According to LAK on r2SCAN geometries, an O atom (bonded to 3 Ga; 2.84 Å from the defect) at an O vacancy holding two H (charge 0; as two H on metals; the missing O was bonded to 2 Ga and 1 Zn; nearest metals Ga at 1.7 Å, Ga at 1.9 Å, Zn at 2.0 Å, Ga at 3.0 Å and Ga at 3.2 Å) in amorphous Ga-Zn oxide (Ga:Zn = 5:1) (remark: such values missed their lab check; a learned potential made the glass) has a ¹⁷O quadrupolar coupling constant C_Q of 5.83 MHz.
At the PBEsol level, the band of the antisymmetric C-H stretch of CH3 bonded to Si (2 modes per cell) at the reacting site before the step Cl* + SiMe3* → SiMe3Cl (earlier: SiMe3Cl dissociates at its bond to Cl) on adsorbate-free Mo(110) (1.1 nm² supercell) (remark: such values missed their lab check in r2SCAN+rVV10) shows an intensity-weighted band centre (harmonic) of 3029 1/cm.
At the rev-vdW-DF2 level, the reaction Zr(N(CH3)2)4* → Zr(N(CH3)2)3* + N(CH3)2* on Al-terminated D023-ZrAl3(110) shows a d(Zr–N) at the transition state for the bond being cleaved of 3.24 Å, an imaginary frequency of the transition state (magnitude, rigid slab) of 43 1/cm, a net Bader charge on the adsorbate in the activated complex of -1.16 e and a zero-point energy contribution to the forward activation barrier of -0.03 eV.
According to ωB97X-D3(BJ), an intermediate in the gas-phase ligand metathesis AlF₃ + BBr₃ → AlBrF₂ + BBr₂F (spin singlet, original and newly formed bonds coexisting) has a separation of the boron and fluorine atoms between which the reaction forms a bond of 1.50 Å and a Mayer bond order of the B–F bond formed in the reaction of 0.72.
At the PBE0-D3(BJ) on r2SCAN+rVV10 geometries level, the reaction Si-N + CH3OH → Si-OCH3 + H-N of one molecule with one Si-N bond in amorphous SiOCN (hydrogen content 11 at.%, cell composition Si₄₀O₄₀N₁₈C₁₀H₁₄) (at a representative 1.78 Å Si–N bond, attacked Si coordinated by 1 O, 2 N and 1 C, leaving N by 3 Si at 109° and 126° to the bond) (remark: the glass is a bond-switching model) shows a theoretical band gap Eg at Γ of the pristine host (no molecule present) of 6.04 eV and a theoretical reactant-state energy gap of the cell at the Gamma point (molecule alongside) of 6.08 eV.
At the B2GP-PLYP-D3(BJ)//ωB97X-D3(BJ) level, the gas-phase dissociative ionization e⁻ + La(NEtMe)2(OH) → La(NEtMe)(OH) + NEtMe⁺ (rearranged) + 2 e⁻ (remark: not checked against measurements) shows a thermochemical onset at 0 K of 8.60 eV.
At the r2SCAN+rVV10 level, the reaction Y-O + NH3 → Y-NH2 + H-O of one molecule with one Y-O bond in amorphous Y2O3 (at one 2.44 Å bond picked as typical, with the attacked Y bonded to 6 O, and the leaving O to 4 Y at angles of 100°, 106° and 142° to the bond) (remark: this method missed its lab check on reaction energies; a learned potential made the glass; other bonds change too; the search is unsure in glasses with a metal; the attacked bond doesn't fully break; counted from a lower form of the glass) shows a ΔEr with respect to the isolated gas molecule and the empty glass host (exothermic if < 0) of 0.45 eV.
At the PBEsol ΔSCF on r2SCAN+rVV10 geometries level, an O atom (bonded to H and P; donating an H bond to O; O-P 1.53 Å) of intact adsorbed BuPO3H2 on TiO₂(001) (anatase, hydroxylated, terminal OH at 4.7 nm⁻²) (θ = 0.78 nm⁻²) (remark: its lab check passed, but had no case like this; the real surface's full reconstruction is left out) shows an EB(O 1s) (adsorbate-free surface E_vac = 0, calibrated to one experimental line) of 537.85 eV and an O 1s core-level shift with respect to the substrate line of 2.16 eV.
At the optB88-vdW//rev-vdW-DF2 level, the reaction Ru(dmbd)(CO)3* → Ru(dmbd)(CO)2* + CO* on Al/Ru-terminated RuAl(110) (dmbd: 2,3-dimethylbutadiene) (remark: the same calculation in rev-vdW-DF2 missed its lab check) shows a barrier height from the adsorbed reactant to the transition state of 0.05 eV and a transition-state energy relative to the gas-phase reactant of -2.77 eV.
At the rev-vdW-DF2//r2SCAN+rVV10 level, the reaction OH(surface) + HCl(g) → Cl(surface) + H2O(g) on (0001) face of α-quartz SiO₂ with 9.7 geminal silanols per nm², after 9.7 OH per nm² were substituted by Cl (surface unit cell of 1.44 nm²) (remark: not checked against measurements; a rebuilt layer, which a real surface needn't reach) shows a mean reaction energy between zero coverage and this coverage of 0.44 eV and a mean differential reaction energy over the coverage step from 6.3 per nm² to this coverage of 0.47 eV.
At the r2SCAN+rVV10 level, the reaction Si-C + CH3OH → Si-OCH3 + H-C of one molecule with one Si-C bond in organosilicate glass (SiCOH) with 25% of its bridges as Si-CH₂-Si (Si₃₂C₁₆O₄₈H₃₂ model) (transition state for one representative 1.88 Å Si–C bond, attacked Si coordinated by 2 O and 2 C, leaving C by 2 H and 2 Si at 107°, 108° and 118° to that bond) (remark: the glass is a bond-switching model) shows an imaginary frequency ωi of the unstable mode in an otherwise rigid glass of 1045 1/cm, a Si···C separation of the attacked centre and the leaving atom of 2.18 Å, a distance between the attacked Si and the O of the molecule of 1.86 Å, a distance d(O–H) between the molecule's O and the H being transferred of 1.19 Å and a distance of the transferred hydrogen atom from the leaving carbon atom of 1.36 Å.
According to harmonic transition-state theory on r2SCAN+rVV10//rev-vdW-DF2, the conversion of adsorbed C₂H₅ and adsorbed oxygen into adsorbed C₂H₄ and adsorbed OH on Ir(100) (remark: the same calculation in rev-vdW-DF2 missed its lab check on barriers; a lower path, on which other bonds change too, may exist) has a log10 of the forward rate constant in site⁻¹ s⁻¹ at 200 °C and unit coverages of 5.8, a log10 of the forward rate constant in site⁻¹ s⁻¹ at 300 °C and unit coverages of 6.8, a log10 of the forward rate constant in site⁻¹ s⁻¹ at 400 °C and unit coverages of 7.6 and a lg(k_rev/s⁻¹) at 300 °C, site-normalised, unit coverages of 1.5.